Computed values

With B2GP-PLYP-D3(BJ)//ωB97X-D3(BJ), we obtain for the gas-phase dissociative ionization e⁻ + Mo(NtBu)Me → Mo(NtBu)⁺ + CH3 + 2 e⁻ (remark: not checked against measurements; spin-contaminated) a thermochemical reaction threshold ΔE(0 K) of 8.83 eV.
Calculations on the gas-phase dissociative ionization e⁻ + SiOBr → SiO⁺ + Br + 2 e⁻ with r2SCAN-D4//ωB97X-D3(BJ) (remark: not checked against measurements) yield a thermochemical reaction threshold ΔE(0 K) of 12.95 eV.
With PBE0-D3(BJ)//ωB97X-D3(BJ), we obtain for the gas-phase dissociative ionization e⁻ + Zn(NEtMe) → Zn⁺ + NEtMe + 2 e⁻ (remark: not checked against measurements) a thermochemical reaction threshold ΔE(0 K) of 9.68 eV.
Calculations on the gas-phase DEA process e⁻ + Zn(SH) → Zn + SH⁻ with r2SCAN-D4//ωB97X-D3(BJ) (remark: not checked against measurements) yield a thermochemical reaction threshold ΔE(0 K) of -0.79 eV.
With ωB97M-V//ωB97X-D3(BJ), we obtain for e + YCl3(PH3) → Cl + YCl2(PH3)+ + 2e (dissociative ionization, gas phase) (remark: not checked against measurements) a thermochemical reaction threshold ΔE(0 K) of 11.31 eV.
With CCSD(T)//ωB97X-D3(BJ), we obtain for the AlCl3⁺ + AlCl3⁻ channel in electron-impact dissociation of gas-phase Al2Cl6 (remark: not checked against measurements) a thermochemical reaction threshold ΔE(0 K) of 11.52 eV.
Calculations on the gas-phase dissociative ionization e⁻ + 1-C6H12 → CH3CH2CHCH2CHCH2⁺ + H + 2 e⁻ (parent molecule: 1-hexene) with PBE0-D3(BJ)//ωB97X-D3(BJ) yield a thermochemical reaction threshold ΔE(0 K) of 10.70 eV.
Calculations on the gas-phase dissociative ionization e⁻ + dmap → (CH3)2NCH2CHO + CH3⁺ + 2 e⁻ (parent molecule: 1-dimethylamino-2-propoxyl radical) with CCSD(T)//ωB97X-D3(BJ) (remark: not checked against measurements) yield a thermochemical reaction threshold ΔE(0 K) of 10.16 eV.
With PBE0-D3(BJ)//ωB97X-D3(BJ), we obtain for the gas-phase dissociative electron attachment e⁻ + MoCp2H → MoCp2 + H⁻ (remark: not checked against measurements) a thermochemical reaction threshold ΔE(0 K) of 1.99 eV.
With CCSD(T)//ωB97X-D3(BJ), we obtain for dissociative attachment of a free electron to an isolated LiCl molecule to form Li⁻ and Cl (remark: not checked against measurements) a thermochemical reaction threshold ΔE(0 K) of 4.17 eV.
With CCSD(T)//ωB97X-D3(BJ), we obtain for the gas-phase dissociative ionization e⁻ + CH3CHFCH3 → CH3CHFCH2 + H⁺ + 2 e⁻ (parent molecule: 2-fluoropropane) a thermochemical reaction threshold ΔE(0 K) of 17.98 eV.
Calculations on the gas-phase dissociative electron attachment e⁻ + MoCl3(OiPr) → MoCl3 + OiPr⁻ with B2GP-PLYP-D3(BJ)//ωB97X-D3(BJ) (remark: not checked against measurements) yield a thermochemical reaction threshold ΔE(0 K) of 1.85 eV.
With B2GP-PLYP-D3(BJ)//ωB97X-D3(BJ), we obtain for the gas-phase dissociative ionization e⁻ + Hf(NMe2)2(OEt) → Hf(NMe2)2⁺ + OEt + 2 e⁻ (remark: not checked against measurements; a structure keeps a stray imaginary mode) a thermochemical reaction threshold ΔE(0 K) of 10.72 eV.
Calculations on the gas-phase dissociative electron attachment e⁻ + TiCl3(OSiMe3) → TiCl3 + OSiMe3⁻ with r2SCAN-D4//ωB97X-D3(BJ) (remark: not checked against measurements) yield a thermochemical reaction threshold ΔE(0 K) of 2.16 eV.
With PBE0-D3(BJ)//ωB97X-D3(BJ), we obtain for e + CHClI2 → Cl + CHI2+ + 2e (dissociative ionization, gas phase) a thermochemical reaction threshold ΔE(0 K) of 10.87 eV.
Calculations on neutral loss of H2O on electron ionization of gaseous LaCl3(OH2) (products: LaCl3⁺ + H2O + 2 e⁻) with PBE0-D3(BJ)//ωB97X-D3(BJ) (remark: not checked against measurements) yield a thermochemical reaction threshold ΔE(0 K) of 10.91 eV.
Calculations on the gas-phase ion-pair formation e⁻ + SiCl2(NMe2) → SiCl(NMe2)⁺ + Cl⁻ + e⁻ with ωB97M-V//ωB97X-D3(BJ) (remark: not checked against measurements) yield a thermochemical reaction threshold ΔE(0 K) of 7.63 eV.
With ωB97M-V//ωB97X-D3(BJ), we obtain for the gas-phase dissociative ionization e⁻ + Zr(NEtMe) → Zr + NEtMe⁺ (rearranged) + 2 e⁻ (remark: not checked against measurements; a ground state's spin is unsure; an atom's spin-orbit lowering may be too small) a thermochemical reaction threshold ΔE(0 K) of 8.57 eV.
With B2GP-PLYP-D3(BJ)//ωB97X-D3(BJ), we obtain for dissociative electron ionisation of an isolated PbF3 molecule giving neutral PbF2, F⁺ and 2 outgoing electrons (remark: not checked against measurements) a thermochemical reaction threshold ΔE(0 K) of 18.65 eV.
With PBE0-D3(BJ)//ωB97X-D3(BJ), we obtain for the gas-phase dissociative ionization e⁻ + SiF2Cl2 → SiFCl2 + F⁺ + 2 e⁻ (remark: not checked against measurements) a thermochemical reaction threshold ΔE(0 K) of 23.91 eV.
With B2GP-PLYP-D3(BJ)//ωB97X-D3(BJ), we obtain for the gas-phase dissociative ionization e⁻ + WF5(NHMe) → WF5⁺ + NHMe + 2 e⁻ (remark: not checked against measurements) a thermochemical reaction threshold ΔE(0 K) of 12.42 eV.
Calculations on dissociative electron attachment to gas-phase NiPr producing CH3CHN⁻ and CH3 (parent molecule: isopropylnitrene) with PBE0-D3(BJ)//ωB97X-D3(BJ) (remark: not checked against measurements) yield a thermochemical reaction threshold ΔE(0 K) of 0.44 eV.
With PBE0-D3(BJ)//ωB97X-D3(BJ), we obtain for the gas-phase dissociative electron attachment e⁻ + n-C4H10 → CH3CHCH2CH3 + H⁻ (parent molecule: butane) (remark: not checked against measurements) a thermochemical reaction threshold ΔE(0 K) of 3.39 eV.
Calculations on dissociative electron ionisation of isolated HONO (products: NO, OH⁺, 2 e⁻) (parent molecule: nitrous acid) with r2SCAN-D4//ωB97X-D3(BJ) yield a thermochemical reaction threshold ΔE(0 K) of 15.13 eV.